DFT results

NbO6SnTa (Cm, monoclinic), (001) plane strained biaxially by -0.5% / HSE / theoretical energy band gap: 3.38 eV
tungsten(VI) oxide (Pm-3m, cubic) / DD-PBE0 / theoretical energy band gap: 1.53 eV [expt.: WO3 (P21/c): band gap = 2.6 eV]
FeB-type HfSi (Pnma), at 7.5 GPa / GGA-PBEsol / theoretical energy band gap: 0.00 eV
zinc telluride (R3m, rhombohedral) / r²SCAN / theoretical energy band gap: 1.81 eV [expt.: ZnTe (cubic, F-43m): band gap = 2.25 eV (300 K)]
OSZn2 (I-42d, tetragonal) / r2SCAN+D3(BJ) / theoretical energy band gap: 1.76 eV [expt.: ZnO0.5S0.5 (alloy): band gap = 2.6 eV (film)]
Ag2CaGe2 (I4/mmm, tetragonal) / HISS / theoretical energy band gap: 0.00 eV
AsCu2Mg2P3Y2 (Cm, monoclinic) / GGA-PBEsol / theoretical energy band gap: 0.18 eV
AuSr4Zn (P4/mmm, tetragonal) / AM05 / theoretical energy band gap: 0.00 eV
B4ScTi (P6/mmm, hexagonal), (2,2) superlattice / TM / theoretical energy band gap: 0.00 eV
Cl6Na2PbSn (R3, rhombohedral) / N12-SX / theoretical energy band gap: 4.36 eV
Rb2HfCl2I4 (C2/m), +0.5% uniaxial strain along [100] / vdW-DF-cx / theoretical energy band gap: 2.21 eV
AuCa2 (I4/mmm, tetragonal), in the unit cell of Ca2Rh / r²SCAN / theoretical energy band gap: 0.00 eV
AuCuZn4 (P4/mmm, tetragonal), in the unit cell of Pd4AuCu / rev-vdW-DF2 / theoretical energy band gap: 0.00 eV
AlGa2InSb4 (P-42m, tetragonal) / mBJ / theoretical energy band gap: 0.79 eV
CdF6InMo (P312, trigonal) / WC / theoretical energy band gap: 1.02 eV
ScGaF6 (Fm-3m), on the lattice of ScAlF6 / DD-r2SCANH / theoretical energy band gap: 13.47 eV
F6ScTl (R-3, rhombohedral), at a pressure of 20 GPa / HSE / theoretical energy band gap: 6.29 eV
Ca4Se5Zn (R-3m, rhombohedral) / HSE / theoretical energy band gap: 2.90 eV
AsGa4P2Sb (I-4, tetragonal) / r2SCAN0 / theoretical energy band gap: 2.26 eV
AlIr2Sn2 (P-3m1, trigonal) / r2SCAN+SOC / theoretical energy band gap: 0.00 eV
AgBe4LiNa2Sb4 (C2/m, monoclinic) / B3LYP / theoretical energy band gap: 1.45 eV
At2CsFr (P4/mmm, tetragonal), (001) plane strained biaxially by +0.8% / HSE / theoretical energy band gap: 3.52 eV
CsKLi4Rb2Te4 (I4mm, tetragonal), (001) plane strained biaxially by +1.5% / HSE / theoretical energy band gap: 3.07 eV
AgBa6Pt (Amm2, orthorhombic), in the unit cell of Ca6PtAg / LDA / theoretical energy band gap: 0.00 eV
Re4S4Te3Se (R3m), -0.5% biaxial strain in the (0001) plane / GGA-PBEsol / theoretical energy band gap: 0.00 eV
Au3CaSc2 (P4/mmm, tetragonal), in the unit cell of CaY2Au3 / HISS / theoretical energy band gap: 0.00 eV
Cs2I6KLa (R3, rhombohedral), in the unit cell of KLaTl2I6 / GW (G0W0@r2SCAN) / theoretical energy band gap: 5.97 eV
Cs3S2Se2Ta (Fmm2, orthorhombic), (001) plane strained biaxially by -2% / TASK / theoretical energy band gap: 3.66 eV
Al2C4Ti5V (P3m1, trigonal) / r2SCAN+SOC / theoretical energy band gap: 0.00 eV
HfTiNb2Ge2 (I4mm) / GGA-PBEsol / theoretical energy band gap: 0.00 eV
F6MoSb (R-3, rhombohedral) / rev-vdW-DF2+U / theoretical energy band gap: 1.45 eV
ordered Mg0.5Hg0.5S (R-3m, rhombohedral), at a pressure of 6 GPa / HSE / theoretical energy band gap: 2.04 eV